First-principles data

Within DFT-HSE06, titanium substituting for hafnium (Ti_Hf) in baddeleyite-type HfO2 (charge +1, spin 1/2, about C1 symmetry, nucleus: Hf with 7 O at 2.03 to 2.27 Å, 2.27 Å from the atom with the most spin) is found to have a net spin on the atom (in its Voronoi cell) of -0.010 electrons, a net p spin on the atom (in its PAW sphere) of -0.001 electrons and a net d spin on the atom (in its PAW sphere) of -0.010 electrons.
Manganese substituting for silicon (Mn_Si) in 4H-SiC (P63mc) (4H polytype, charge -2, spin 5/2, on the hexagonal site of Si, about C3v symmetry, nucleus: C with 3 Si at 1.81 to 1.82 Å and 1 Mn at 2.07 Å, 2.07 Å from the atom with the most spin, mean of 3 alike) was studied in r²SCAN on HSE06 geometries, where its net spin on the atom (in its Voronoi cell) equals 0.059 electrons.